Computed values

[r2SCAN] MgZn4Se4Te (Imm2): formation enthalpy = -0.9 eV per atom
[PET-OMat-S (machine-learned potential)] U₂Ir₂Tl (P4/mbm, no. 127): formation enthalpy = -0.4 eV per atom
[PBEsol] Ag6CdHg2Sn3S6Se6 (P1): formation enthalpy = -0.2 eV per atom
[PBEsol] A15 Nb₃Ga (Pm3̄n, no. 223): formation enthalpy = -0.2 eV per atom
[PBEsol] La₄YSe₅ (I4/m, no. 87): formation enthalpy = -2.0 eV per atom
[PET-OMat-S+D3(BJ) (machine-learned potential)] Al₄GaN₃As₂ (P1, no. 1): formation enthalpy = -0.7 eV per atom
[PBEsol] double perovskite La₂ZnPtO₆: formation enthalpy = -2.3 eV per atom
[SG4] ordered Sn₀.₁₂₅Si₀.₈₇₅C (Fmm2, no. 42) (remark: doubtful: it includes the strain energy of another functional's geometry): formation enthalpy = -0.1 eV per atom